Q: What does HSE06 ΔSCF on r2SCAN geometries give for the C_S defect in molybdenite (molybdenum(IV) sulfide) (No. 194) (2H polytype, at the measured lattice, charge -2, atom: Mo with 1 C at 2.02 Å and 5 S at 2.42 Å, 2.0 Å from the defect) (remark: such values missed their lab check, which had only other elements)?
A: The Mo 3d core-level shift relative to the perfect crystal is -1.09 eV.